Simulation summary

Task: estimate the HSE06 result for monoclinic SrBa2YTe4 (#10).
Answer: D(E) averaged from about 0.2 eV below to about 0.2 eV above EF 0.282 states/eV per atom, Hill-averaged shear modulus GH 22.55 GPa, isotropic Young's modulus in the Voigt–Reuss–Hill (VRH) scheme 56.66 GPa, ν (Hill average) 0.256, longitudinal wave velocity of the polycrystalline aggregate 3.589 km/s and transverse sound velocity vt of the polycrystalline aggregate 2.054 km/s

Task: estimate the r2SCAN result for hexagonal Mg4Pt2GaSn (#187) (uniaxial [1-100] strain of +0.5%).
Answer: D(E) averaged from about 0.2 eV below to about 0.2 eV above EF 0.165 states/eV per atom, E_strained − E_unstrained 0.174 meV per atom and uniaxial stress (+ tensile, − compressive) 0.566 GPa

Q: What does TASK give for monoclinic Ge3Se4 (#12)?
A: The D(E) averaged from about 0.2 eV below to about 0.2 eV above EF is 0.324 states/eV per atom.

Task: estimate the sX-LDA result for YB6 (Pm-3m).
Answer: D(E) averaged from about 0.2 eV below to about 0.2 eV above EF 0.112 states/eV per atom

Task: estimate the PBEsol result for hexagonal V3N (#187) (with the lattice vectors of Mn3N).
Answer: D(E) averaged from about 0.2 eV below to about 0.2 eV above EF 1.127 states/eV per atom and average Fermi velocity 2.177 10⁵ m/s

Q: What does LDA give for tetragonal CrMnPt6 (#123)?
A: The D(E) averaged from about 0.2 eV below to about 0.2 eV above EF is 1.140 states/eV per atom, the spin polarization near EF is 50.76 % and the highest spin moment of any atom is 3.515 μB.

Q: What does SCAN+rVV10 give for tetragonal FeRh3Ni3 (#107)?
A: The D(E) averaged from about 0.2 eV below to about 0.2 eV above EF is 1.160 states/eV per atom, the spin polarization near EF is -27.06 % and the highest spin moment of any atom is 3.028 μB.

Q: What does LDA give for orthorhombic YGa (#63) (under uniaxial strain of +2% in the [100] direction, other dimensions fixed)?
A: The D(E) averaged from about 0.2 eV below to about 0.2 eV above EF is 0.837 states/eV per atom and the average Fermi velocity is 2.920 10⁵ m/s.

Task: estimate the LDA (VWN) result for trigonal V2CrS4Se2 (#156) ((0001) biaxial strain, ε = +2.25%).
Answer: D(E) averaged from about 0.2 eV below to about 0.2 eV above EF 0.578 states/eV per atom, spin polarization near EF -32.74 % and highest spin moment of any atom 0.552 μB

Task: estimate the mBEEF result for trigonal CoCu2 (#164) ((0001) biaxial strain, ε = +1.5%) (remark: doubtful: the run may have ended in a false, metastable or unconverged electronic or spin state).
Answer: D(E) averaged from about 0.2 eV below to about 0.2 eV above EF 0.647 states/eV per atom, average Fermi velocity 4.328 10⁵ m/s, spin polarization near EF -54.75 % and highest spin moment of any atom 1.758 μB

Task: estimate the HSE06 result for tetragonal HfAuAg (#107).
Answer: D(E) averaged from about 0.2 eV below to about 0.2 eV above EF 0.318 states/eV per atom and average Fermi velocity 2.289 10⁵ m/s

Task: estimate the AM05 result for orthorhombic Ru3CuAl4 (#47).
Answer: D(E) averaged from about 0.2 eV below to about 0.2 eV above EF 0.255 states/eV per atom

Task: estimate the HSE06 result for orthorhombic CaMg3La2Ni4 (#21).
Answer: D(E) averaged from about 0.2 eV below to about 0.2 eV above EF 0.524 states/eV per atom

Task: estimate the optB88-vdW result for monoclinic Sr2WTiO6 (#12) (under uniaxial strain of -2.4% in the [100] direction, other dimensions fixed).
Answer: D(E) averaged from about 0.2 eV below to about 0.2 eV above EF 0.278 states/eV per atom

Q: What does rVV10 give for Mn3Sn (Fm-3m) (-1.5% uniaxial strain along [001]) (remark: not the ground state; doubtful)?
A: The D(E) averaged from about 0.2 eV below to about 0.2 eV above EF is 0.777 states/eV per atom, the average Fermi velocity is 1.682 10⁵ m/s, the spin polarization near EF is 96.71 %, the highest spin moment of any atom is 3.013 μB, the MAE (positive for easy axis) is -0.016 meV per atom and the MAE per unit volume (positive for easy-axis anisotropy) is -0.185 MJ/m³.
As measured, unstrained Mn3Sn (phase not stated) has an ordered moment of 3 μB (for Mn, approximate, non-collinear 120 degree order).

Task: estimate the r2SCAN result for monoclinic Ca2Au2Cu3 (#12) (uniaxial [001] strain of +2.4%).
Answer: D(E) averaged from about 0.2 eV below to about 0.2 eV above EF 0.297 states/eV per atom, E_strained − E_unstrained 1.918 meV per atom and uniaxial stress (+ tensile, − compressive) 1.497 GPa